Within r²SCAN+rVV10, a surface O atom (bonded to 3 Ge; 1.8 Å below the surface's top heavy atom; one of 12 alike) of fluorinated rutile GeO2(110) slab with 5.6 singly coordinated and 5.6 bridge-bonded F atoms per nm² of surface is found to have a smallest bonded O–Ge distance of 1.86 angstrom and a length of the longest oxygen–germanium bond of 1.91 angstrom.